Simulation summary

Q: What does r2SCAN give for substitutional Be on the Si site neighboring substitutional vanadium on the Si site in 4H-SiC (energetically preferred configuration in each charge state) (remark: not checked against measurements)?
A: The P_min (q = 0), lowest principal value of the elastic dipole tensor Pij (P > 0 for expansion) is -0.5 eV, the intermediate principal elastic dipole component, charge 0 (sign convention: positive = expansive) is 1.7 eV and the largest principal value of the elastic dipole tensor in charge state 0 (positive for lattice expansion) is 4.7 eV.

Q: What does r2SCAN give for a Fe interstitial defect (Feᵢ) in GaN (at the global minimum of its migration energy profile) (remark: a rival form or path lies close; the supercell may bias an open shell's anisotropy; not checked against measurements)?
A: The lowest principal value of the force dipole tensor at defect charge q = +1, Fermi level at the top of the valence band (positive when it dilates the crystal) is 17.6 eV, the P2 (principal elastic dipole components ordered P1 ≤ P2 ≤ P3, positive = expansive), q = +1, EF = E_VBM is 19.7 eV and the largest eigenvalue of the defect force-dipole tensor at charge +1, with the Fermi level at the valence band edge (positive when the defect expands the lattice) is 20.5 eV.

Q: What does PBEsol give for a N interstitial defect (Nᵢ) in GaAs (at the global minimum of its migration energy profile) (remark: the same calculation in r2SCAN missed its lab check)?
A: The lowest principal value of the force dipole tensor at defect charge q = -1, Fermi level at the top of the valence band (positive when it dilates the crystal) is -1.4 eV, the P2 (principal elastic dipole components ordered P1 ≤ P2 ≤ P3, positive = expansive), q = -1, EF = E_VBM is 3.7 eV and the largest eigenvalue of the defect force-dipole tensor at charge -1, with the Fermi level at the valence band edge (positive when the defect expands the lattice) is 10.6 eV.

Q: What does DD-r²SCAN give for substitutional La on the Al site neighboring substitutional Si on the Al site (La_Al–Si_Al) in corundum (Al₂O₃) (energetically preferred configuration in each charge state) (remark: not checked against measurements)?
A: The lowest principal value of the force dipole tensor at defect charge q = +1, Fermi level at the top of the valence band (positive when it dilates the crystal) is 20.6 eV, the P2 (principal elastic dipole components ordered P1 ≤ P2 ≤ P3, positive = expansive), q = +1, EF = E_VBM is 28.1 eV and the largest eigenvalue of the defect force-dipole tensor at charge +1, with the Fermi level at the valence band edge (positive when the defect expands the lattice) is 28.1 eV.

Q: What does HSE06 give for substitutional C on the Si site neighboring substitutional Mg on the Si site (C_Si–Mg_Si) in α-quartz SiO₂ (P3₂21, no. 154) (energetically preferred configuration in each charge state) (remark: the supercell may bias an open shell's anisotropy; not checked against measurements)?
A: The lowest principal value of the force dipole tensor at defect charge q = -1, Fermi level at the top of the valence band (positive when it dilates the crystal) is -3.3 eV, the P2 (principal elastic dipole components ordered P1 ≤ P2 ≤ P3, positive = expansive), q = -1, EF = E_VBM is 2.6 eV and the largest eigenvalue of the defect force-dipole tensor at charge -1, with the Fermi level at the valence band edge (positive when the defect expands the lattice) is 9.5 eV.

Task: estimate the HSE06 result for substitutional La on the Hf site neighboring the O vacancy (La_Hf–V_O) in monoclinic HfO₂ (P2₁/c, no. 14) (energetically preferred configuration in each charge state) (remark: not checked against measurements).
Answer: lowest principal value of the force dipole tensor at defect charge q = +1, Fermi level at the top of the valence band (positive when it dilates the crystal) 6.6 eV, P2 (principal elastic dipole components ordered P1 ≤ P2 ≤ P3, positive = expansive), q = +1, EF = E_VBM 13.3 eV and largest eigenvalue of the defect force-dipole tensor at charge +1, with the Fermi level at the valence band edge (positive when the defect expands the lattice) 17.1 eV

Task: estimate the DD-r²SCAN result for substitutional Mg on the Al site neighboring substitutional Si on the Al site (Mg_Al–Si_Al) in rhombohedral AlLaO₃ (R3̄c, no. 167) (energetically preferred configuration in each charge state) (remark: rough, as the host's stress is far from linear; the supercell may bias an open shell's anisotropy; not checked against measurements).
Answer: lowest principal value of the force dipole tensor at defect charge q = +1, Fermi level at the top of the valence band (positive when it dilates the crystal) -3.2 eV, P2 (principal elastic dipole components ordered P1 ≤ P2 ≤ P3, positive = expansive), q = +1, EF = E_VBM 6.8 eV and largest eigenvalue of the defect force-dipole tensor at charge +1, with the Fermi level at the valence band edge (positive when the defect expands the lattice) 7.4 eV

Task: estimate the HSE06 result for substitutional Sn on the In site neighboring a native O interstitial (Sn_In–Oᵢ) in bixbyite In₂O₃ (Ia3̄, no. 206) (energetically preferred configuration in each charge state) (remark: the pair may not be bound; the supercell may bias an open shell's anisotropy; not checked against measurements).
Answer: lowest principal value of the force dipole tensor at defect charge q = +2, Fermi level at the top of the valence band (positive when it dilates the crystal) 5.9 eV, P2 (principal elastic dipole components ordered P1 ≤ P2 ≤ P3, positive = expansive), q = +2, EF = E_VBM 9.3 eV and largest eigenvalue of the defect force-dipole tensor at charge +2, with the Fermi level at the valence band edge (positive when the defect expands the lattice) 15.8 eV

Q: What does DD-r²SCAN give for substitutional Ca on the Al site neighboring substitutional Li on the Al site (Ca_Al–Li_Al) in AlN (energetically preferred configuration in each charge state) (remark: the pair may not be bound; not checked against measurements)?
A: The lowest principal value of the force dipole tensor at defect charge q = -3, Fermi level at the top of the valence band (positive when it dilates the crystal) is -2.9 eV, the P2 (principal elastic dipole components ordered P1 ≤ P2 ≤ P3, positive = expansive), q = -3, EF = E_VBM is 37.5 eV and the largest eigenvalue of the defect force-dipole tensor at charge -3, with the Fermi level at the valence band edge (positive when the defect expands the lattice) is 37.5 eV.

Q: What does DD-r²SCAN give for Nb on Ge's site in rutile GeO2 (P42/mnm) (in its lowest form at each charge) (remark: the supercell may bias an open shell's anisotropy; not checked against measurements)?
A: The P_min (q = 0), lowest principal value of the elastic dipole tensor Pij (P > 0 for expansion) is 8.4 eV, the intermediate principal elastic dipole component, charge 0 (sign convention: positive = expansive) is 16.0 eV and the largest principal value of the elastic dipole tensor in charge state 0 (positive for lattice expansion) is 22.6 eV.

Q: What does DD-r²SCAN give for substitutional P on the Si site neighboring a H interstitial defect (P_Si–Hᵢ) in Si₂N₂O (Cmc2₁, no. 36) (energetically preferred configuration in each charge state) (remark: not checked against measurements)?
A: The P_min (q = 0), lowest principal value of the elastic dipole tensor Pij (P > 0 for expansion) is -6.3 eV, the intermediate principal elastic dipole component, charge 0 (sign convention: positive = expansive) is -2.3 eV and the largest principal value of the elastic dipole tensor in charge state 0 (positive for lattice expansion) is 3.1 eV.

Q: What does DD-r²SCAN give for Pt on Si's site next to interstitial H in diamond cubic Si (Fd-3m) (in its lowest form at each charge) (remark: the spin is unsure)?
A: The lowest principal value of the force dipole tensor at defect charge q = -1, Fermi level at the top of the valence band (positive when it dilates the crystal) is -8.6 eV, the P2 (principal elastic dipole components ordered P1 ≤ P2 ≤ P3, positive = expansive), q = -1, EF = E_VBM is 1.3 eV and the largest eigenvalue of the defect force-dipole tensor at charge -1, with the Fermi level at the valence band edge (positive when the defect expands the lattice) is 8.5 eV.

Task: estimate the DD-r²SCAN result for substitutional Al on the Si site neighboring Si on the Hf site (Al_Si–Si_Hf) in HfSiO₄ (I4₁/amd, no. 141) (energetically preferred configuration in each charge state) (remark: not checked against measurements).
Answer: lowest principal value of the force dipole tensor at defect charge q = -1, Fermi level at the top of the valence band (positive when it dilates the crystal) -14.8 eV, P2 (principal elastic dipole components ordered P1 ≤ P2 ≤ P3, positive = expansive), q = -1, EF = E_VBM -8.0 eV and largest eigenvalue of the defect force-dipole tensor at charge -1, with the Fermi level at the valence band edge (positive when the defect expands the lattice) 16.4 eV

Q: What does r2SCAN give for a Co interstitial defect (Coᵢ) in m-ZrO₂ (at the global minimum of its migration energy profile) (remark: a rival form or path lies close; the supercell may bias an open shell's anisotropy; not checked against measurements)?
A: The lowest principal value of the force dipole tensor at defect charge q = +2, Fermi level at the top of the valence band (positive when it dilates the crystal) is 0.4 eV, the P2 (principal elastic dipole components ordered P1 ≤ P2 ≤ P3, positive = expansive), q = +2, EF = E_VBM is 7.1 eV and the largest eigenvalue of the defect force-dipole tensor at charge +2, with the Fermi level at the valence band edge (positive when the defect expands the lattice) is 11.0 eV.

Task: estimate the HSE06 result for substitutional Ga on the Zn site neighboring substitutional Na on the Zn site (Ga_Zn–Na_Zn) in ZnO (energetically preferred configuration in each charge state) (remark: not checked against measurements).
Answer: P_min (q = 0), lowest principal value of the elastic dipole tensor Pij (P > 0 for expansion) 3.1 eV, intermediate principal elastic dipole component, charge 0 (sign convention: positive = expansive) 4.0 eV and largest principal value of the elastic dipole tensor in charge state 0 (positive for lattice expansion) 5.0 eV

Task: estimate the DD-r²SCAN result for a Be-vacancy complex (Be_C–V_C) in diamond (C) (energetically preferred configuration in each charge state).
Answer: P_min (q = 0), lowest principal value of the elastic dipole tensor Pij (P > 0 for expansion) -15.0 eV, intermediate principal elastic dipole component, charge 0 (sign convention: positive = expansive) 9.6 eV and largest principal value of the elastic dipole tensor in charge state 0 (positive for lattice expansion) 9.6 eV